According to LDA+U, MnGeO2 (Cmc2_1) (-2% (010) biaxial strain) has a largest spin moment on one atom of 4.563 μB.
According to BEEF-vdW, SnMnS4 (P2/m) (ferromagnetic (010) planes stacked antiferromagnetically) has a largest spin moment on one atom of 2.945 μB.
According to PBEsol+U, Cr2FeNaO8 (C2/m) has a largest spin moment on one atom of 4.221 μB.
According to DFT-HSE06, MnBeTe2 (I-42d) (with the lattice vectors of BeZnTe2) has a largest spin moment on one atom of 4.483 μB.
According to DFT-r2SCAN, AmO2 (americium dioxide) (P4_2/mnm) has a largest spin moment on one atom of 5.254 μB and an energy relative to the fluorite structure of 137.2 meV/atom.
According to SOGGA, LaCrC2 (Amm2) (spins 120° spiral) has a largest spin moment on one atom of 0.781 μB and an energy relative to the parallel start of 73.89 meV per Cr atom.
At the LDA+U level, C14H8Fe2N6O4S4 (P-1) shows a largest spin moment on one atom of 3.044 μB.
At the DFT-HSE06 level, CeSF (cerium fluorosulfide) (P4/nmm) (+0.75% (001) biaxial strain) shows a largest spin moment on one atom of 0.975 μB.
At the vdW-DF-cx level, MnBaAs2O8 (C2/m) shows a largest spin moment on one atom of 2.632 μB.
According to LMBJ, Mn2SrF6 (P-31m) has a largest spin moment on one atom of 4.698 μB.
At the DFT-r2SCAN level, Mn3Ga2VO8 (C2/m) shows a largest spin moment on one atom of 4.430 μB.
According to DFT-r2SCAN, Ni2HgO4 (Fd-3m) has a largest spin moment on one atom of 1.050 μB.